CdBrCl (space group R3m), temperature: 300 | r2SCAN+rVV10 | highest principal lattice thermal conductivity (LTC) at 300 K from an r2SCAN phonon BTE calculation 2.72 W m⁻¹ K⁻¹ | isotopically pure average lattice thermal conductivity at 300 K (r2SCAN, BTE) 2.09 W m⁻¹ K⁻¹ | 4ph scattering rate Γ_4ph normalised by the total rate for heat-carrying modes at 300 K (BTE with r2SCAN force constants) 12.5 % | Λ_50 at 300 K (phonon BTE, r2SCAN) 19.0 nm | lattice thermal conductivity along the a axis at 300 K from the Boltzmann transport equation with r2SCAN 2.72 W m⁻¹ K⁻¹ | lattice thermal conductivity along the b axis at 300 K (BTE, r2SCAN) 2.72 W m⁻¹ K⁻¹
Ti5N4 (space group I4/m) | r2SCAN meta-GGA (remark: the magnetic order is undecided) | magnetic moment per atom 0.00 μB per atom
Sr6Ge5N2 (space group Pmmn) | r2SCAN+rVV10 | average volume per atom 25.0 Å³ per atom
cubic perovskite BaMoO3 | r2SCAN+rVV10 | formation enthalpy -2.72 eV atom⁻¹; vs experiment: formation enthalpy = -1234 kJ/mol
LiFeO2 (space group Pna21) | r2SCAN+U | magnetic moment per atom 0.00 μB per atom
CdTaS2 (space group P63/mmc) | r2SCAN meta-GGA | rms group velocity of electrons at the Fermi energy 5.35 10⁵ m/s | plasma energy along the a direction 4.79 eV | b-axis plasma frequency 4.79 eV | unscreened plasma frequency along c 1.35 eV
LaY3Rh3PtSbTe3 (space group Amm2), temperature: 600, bands: hse06, carriers: holes, doping: 19 | strained cells' levels (r2SCAN, without spin-orbit coupling) | valence-band deformation potential 1.8 eV
Ca2Sc4SiSe5 (space group P2/m) | r2SCAN meta-GGA | B_0 72 GPa
titanium(IV) oxide (space group C2) | r2SCAN meta-GGA | G 49.8 GPa | Young's modulus 132 GPa; vs experiment: TiO2 (phase not stated): Young's modulus = 283 GPa (298 K, isotropic average from single-crystal elastic constants); TiO2 (rutile, P42/mnm): shear modulus = 108.1 GPa
K5Cu2Cd4W4Te8Cl15 (space group R3) | r2SCAN+rVV10 | magnetic moment per atom 0.00 μB per atom
NiBe3Al2 (space group P63/mmc) | r2SCAN meta-GGA | logarithmically averaged phonon energy ħω_log 36.2 meV | r2SCAN product λ⟨ω²⟩ of EPC constant and mean square phonon frequency 489 meV²
Sr4Ga8Ge15 (space group I-42m) | r2SCAN+rVV10 | average volume per atom 22.1 Å³ per atom
Mg2ZnO3 (space group Immm), temperature: 300, mass of: Zn, mass: 24.3 | Boltzmann equation in PET-MAD, on a structure that the potential relaxed and DFT didn't, with Zn's mass set to 24.3 | κ_C/(κ_P + κ_C) at T = 300 K (MLIP-based phonon BTE, mass substitution on one element) 3.00 % | MLP-BTE ratio of four-phonon to total scattering for heat-conducting modes at T = 300 K, with the mass of one atomic species altered 10.0 % | κ-weighted median phonon MFP at 300 K with mass substitution on one element (Boltzmann transport, ML force field) 31.4 nm | κ_L along a at 300 K (MLIP + BTE, one element's mass changed) 29.39 W m⁻¹ K⁻¹ | κ_L along b at 300 K (BTE, MLIP, one element's mass modified) 25.89 W m⁻¹ K⁻¹ | c-axis lattice thermal conductivity κ_l at T = 300 K from Boltzmann transport with a machine-learning force field (MLFF) and a modified mass for one atomic species 26.46 W m⁻¹ K⁻¹
CaLa4N4 (space group I4/m) | r2SCAN meta-GGA | formation enthalpy -1.33 eV atom⁻¹
Th2Hf2P2O5 (space group I4/mmm) | r2SCAN meta-GGA | B_0 155 GPa
NbMoO4 (space group I41md) | r2SCAN+U | average volume per atom 12.0 Å³ per atom